## orthorhombic magnesium silicon nitride, point defect Au<sub>Si</sub>, doped with 12.5% gold
DFT (LDA) results
total spin moment m<sub>s</sub> of the cell: 3 μ_B
maximum local spin moment: 0.739 μ_B

## LT-PtTiGe, vanadium substitutional on Ti, 1 out of 8
PBEsol+SOC results
total spin moment m<sub>s</sub> of the cell: 1 μ_B
maximum local spin moment: 1.125 μ_B
maximum absolute local orbital moment: 0.006 μ_B